| Compound | Symmetry | System | Theory | Remark | E$_a$ of the net-transport (non-tracer) diffusivity of Ni along a at 300 °C [eV] | log10 of the mass-transport (non-tracer) diffusion coefficient of Ni along the a axis in cm²/s at 100 °C | log10 of the mass-transport (non-tracer) diffusion coefficient of Ni along the a axis in cm²/s at 300 °C | log10 of the mass-transport (non-tracer) diffusion coefficient of Ni along the a axis in cm²/s at 400 °C |
|---|---|---|---|---|---|---|---|---|
| Ni$_2$Si | #62 | off-stoichiometric, +0.2 at.% Ni | PBEsol + transition-state theory with r2SCAN vibrations | the same calculation in r2SCAN missed its lab check on diffusion in compounds; a lower path may exist | 2.60 | -36.3 | -24.1 | -20.7 |